Simulation summary

PBEsol on HSE06 geometries gives Cd on Si's site in alpha-quartz SiO2 (space group P3221) (charge +1, spin 3/2, about C1 symmetry, nucleus: Cd with 5 O at 2.02 to 2.49 Å, part of the defect, 3.08 Å from the atom with the most spin) (remark: a lower, rearranged state exists; the isotropic part lacks core polarization) a Fermi contact coupling constant of ¹¹¹Cd of 64.1 MHz and an axial hyperfine parameter b of ¹¹¹Cd (defined by A∥ = a + 2b) of 2.71 MHz.